compound  symmetry  case  method  remark  result  lab value
tetragonal Zr2Pd9Al  P4/mmm, no. 123  point defect Sc(Zr), 1-in-4 replacement  mBEEF  doubtful: it includes the strain energy of another functional's geometry  substitutional energy 0.0 eV  -
NbMoS3Se  P1  I substituting for Se, 1 in 6  HSE06+D3(BJ)  -  substitutional energy -0.3 eV  -
orthorhombic ordered W0.5Mo2.5Ir2Pt  Pmm2, no. 25  point defect Pt(Mo)^{×} (site 3 of 5), 48-atom simulation cell  HSE06  -  electronic DOS in a window of about ±0.4 eV centered on the Fermi energy 0.443 states/eV per atom  -
orthorhombic Ba2Au4AgZn3  C222, no. 21  point defect Sr(Ba), 1-in-6 replacement  r2SCAN  -  substitutional energy 0.1 eV  -
MgNi4P2  P42/mnm  Cd substituting for Mg, 1 in 4  v2-sregTM  -  electronic DOS in a window of about ±0.4 eV centered on the Fermi energy 0.544 states/eV per atom  -
Pt8ZrSn7  P-6m2  far pair  BEEF-vdW  -  electronic DOS in a window of about ±0.4 eV centered on the Fermi energy 0.437 states/eV per atom  -
rhombohedral ScInO  R-3m, no. 166  (10-11) surface plane, 11.8 Å thick film  HSE06  doubtful  electronic DOS in a window of about ±0.2 eV centered on the Fermi energy 0.197 states/eV per atom  -
In2S3  Cm  sheet, 1 layer  TPSS  -  calculated minimum direct band gap 1.967 eV  bulk In2S3 (β, I41/amd): smallest direct gap = 2.03 eV (300 K, optical)